Calculated properties

pyrochlore Lu2V2O7 [Fd-3m, #227] (external pressure of 8 GPa) was studied in hybrid DFT (HSE06), where its magnetic moment equals 0.18 μ_B/atom. Experiment gives Lu2V2O7 (pyrochlore, Fd-3m) at ambient pressure a saturation moment per atom of 0.169 μB (4.2 K).
Within DFT (PBEsol), Fe6InSb [P4/mmm, #123] (biaxial ε_∥ = +3.6%, (001) plane) is found to have an energy relative to the unstrained structure of 10.34 meV/atom and an average in-plane stress (σ_xx + σ_yy)/2 (tensile > 0) of 2.386 GPa.
Within DFT (PBEsol), WVPd4 [P4/mmm, #123] is found to have a cell volume per atom of 14.3 Å^3/atom.
BiVO3 [R3c, #161] (lattice fixed to that of BiNiO3) was studied in LAK, where its DOS near E_F (about ±0.2 eV) equals 0.570 states/eV per atom, its spin polarisation in the vicinity of the Fermi level equals 100 % and its largest local spin magnetic moment μ_spin equals 1.831 Bohr magnetons.
Within DFT (r2SCAN), Co3Pt5 [Cmmm] (spins alternating (100) planes) is found to have a density ρ of 17.05 g/cc and a mean nearest-neighbour (NN) spacing of 2.654 Å.
C13H6Se12 [P-1, #2] was studied in rVV10, where its density ρ equals 3.490 g/cc, its mean nearest-neighbour (NN) spacing equals 1.497 Å, its cell length a equals 6.604 Å, its cell length b equals 9.259 Å, its cell length c equals 18.47 Å and its average of the 2 shortest interatomic distances from the Se site equals 1.942 Å.
Zr3Mo2C2N3 [R3m] (at 5 GPa) was studied in DFT (r2SCAN), where its DOS near E_F (about ±0.2 eV) equals 0.409 states/eV per atom.
Within DFT (PBEsol), Na2CdSiSe4 [I-42m] is found to have a single-crystal elastic constant C44 of -1.98 GPa.
Ag5Pt4Ni [Pmmm] was studied in MACE-MPA-0 (machine-learned potential), where its ΔE_f equals 0.10 eV/atom.
Within hybrid DFT (HSE06), PbTaNO2 [P4mm, #99] is found to have a density ρ of 10.46 g/cc, a mean nearest-neighbour (NN) spacing of 2.075 Å, a cell length a of 3.941 Å, a cell length c of 4.436 Å and an average of the 8 shortest interatomic distances from the Pb site of 2.748 Å.
V2MoGe2 [P4/mbm, #127] (under biaxial strain of +2% in the (110) plane, other dimensions fixed) was studied in DFT (r2SCAN), where its computed E_g equals 0.00 eV.
Within BEEF-vdW, Sc3HfCo4 [Pmmm, #47] (under biaxial strain of +1.5% in the (001) plane, other dimensions fixed) is found to have a DOS near E_F (about ±0.2 eV) of 0.419 states/eV per atom, a spin polarisation in the vicinity of the Fermi level of 48.38 % and a largest local spin magnetic moment μ_spin of 0.676 Bohr magnetons.